Simulation summary

Q: What does r2SCAN give for Cr3VS4 in P-1?
A: The formation energy is -0.99 eV atom⁻¹.

Task: estimate the r2SCAN result for CsLi5S3 in P4/nmm.
Answer: formation energy -1.45 eV atom⁻¹

Task: estimate the r2SCAN+D4 result for AuCl2 in C2/c (no spin).
Answer: formation energy -0.40 eV atom⁻¹

Q: What does PBE give for BaLuCuS3 in Cmcm?
A: The formation energy is -1.70 eV atom⁻¹.

Q: What does PBE give for dysprosium sesquiselenide in Pnma?
A: The formation energy is -1.87 eV atom⁻¹.
In the lab, Dy2Se3 (phase not stated) shows a formation enthalpy of -964 kJ/mol (direct synthesis calorimetry).

Q: What does r2SCAN give for sodium hexafluoroscandate in R3?
A: The formation energy is -3.52 eV atom⁻¹.

Task: estimate the r2SCAN result for strontium dihydride in P6_3/mmc.
Answer: formation energy -0.62 eV atom⁻¹
As measured, SrH2 (distorted PbCl2 type, Pnma) has a formation enthalpy of -42.3 kcal/mol, or -0.611 eV/atom.

Q: What does r2SCAN give for BaSn(BO3)2 in R-3c?
A: The formation energy is -2.61 eV atom⁻¹.

Task: estimate the r2SCAN+D3 result for CuTe2I in C222_1.
Answer: formation energy -0.10 eV atom⁻¹

Q: What does PBE give for LiCaAuSn in F-43m?
A: The formation energy is -0.62 eV atom⁻¹.

Q: What does r2SCAN give for Mn2PdPt in I4/mmm?
A: The formation energy is -0.66 eV atom⁻¹.

Task: estimate the r2SCAN+rVV10 result for Ho2LuScS6 in R3.
Answer: formation energy -2.32 eV atom⁻¹

Task: estimate the r2SCAN result for Re3Ni3B2P in P-62m.
Answer: formation energy -0.29 eV atom⁻¹

Q: What does r2SCAN+rVV10 give for sodium metathioantimonite in Cc?
A: The formation energy is -0.79 eV atom⁻¹.

Q: What does r2SCAN give for InTaO3 in R3?
A: The formation energy is -2.45 eV atom⁻¹.

Q: What does r2SCAN+rVV10 give for TlCu4Br5 in P-4m2?
A: The formation energy is -0.44 eV atom⁻¹.

Task: estimate the r2SCAN+U result for CuFe2O3 in R3m.
Answer: formation energy -1.27 eV atom⁻¹

Task: estimate the r2SCAN result for LiBiS2 in R-3m.
Answer: formation energy -0.85 eV atom⁻¹

Task: estimate the r2SCAN+U result for Na6Ni5Mn6O21(O2) in P1.
Answer: formation energy -1.62 eV atom⁻¹

Task: estimate the r2SCAN result for Hf9Re5 in P6_3/mmc.
Answer: formation energy -0.27 eV atom⁻¹

Q: What does r2SCAN+rVV10 give for AuInP2S6 in P-31c?
A: The formation energy is -0.33 eV atom⁻¹.

Task: estimate the r2SCAN result for Sc6Tl2B in P-3m1.
Answer: formation energy -0.36 eV atom⁻¹

Q: What does r2SCAN give for CaGeSi in P3m1?
A: The formation energy is -0.46 eV atom⁻¹.

Q: What does r2SCAN give for Li5CSe2 in C2/m?
A: The formation energy is -1.08 eV atom⁻¹.

Task: estimate the r2SCAN result for α-cadmium(II) chromate.
Answer: formation energy -1.71 eV atom⁻¹

Q: What does r2SCAN give for Cs3Mo2Br9 in R3m?
A: The formation energy is -1.40 eV atom⁻¹.

Q: What does r2SCAN give for dilithium chromate in Fd-3m?
A: The formation energy is -2.12 eV atom⁻¹.
When Li2CrO4 (R-3) is measured, the formation enthalpy is -331.9 kcal/mol (298 K).

Q: What does r2SCAN give for NaFeMoO5 in C2/c?
A: The formation energy is -1.97 eV atom⁻¹.

Task: estimate the r2SCAN+rVV10 result for Pm3Ac2S4 in P-3m1.
Answer: formation energy -2.06 eV atom⁻¹

Q: What does PBE give for KAuTe in Cmcm?
A: The formation energy is -0.67 eV atom⁻¹.

Q: What does r2SCAN+rVV10 give for AgHgSbSe3 in Cmc2_1?
A: The formation energy is -0.17 eV atom⁻¹.

Q: What does r2SCAN give for Ag3Pd5O12 in Immm?
A: The formation energy is -0.43 eV atom⁻¹.